{"formula": "Sn solute at the (20-21)[1-210] STGB in hcp Ru", "case": "substituting for Ru, 4.18 solute atoms per nm²", "xc": "r²SCAN", "minimum Sn–Sn separation [Å]": 2.70, "minimum Sn–Ru separation [Å]": 2.72, "Bader charge q_B of the Sn impurity [e]": 0.46, "solute-induced expansion normal to the boundary (relative to the clean boundary) [Å]": 0.15}